First-principles data

## K₂Ca₂IBr₅ in P1, no. 1
HSE results
mean I–neighbor distance (4 nearest neighbors): 3.319 angstrom

## NaSr₂InI₂Br₄ in P1, no. 1
r²SCAN results
mean I–neighbor distance (4 nearest neighbors): 3.304 angstrom

## K₂Ca₂I₅Br in P1, no. 1
HSE results
mean I–neighbor distance (4 nearest neighbors): 3.359 angstrom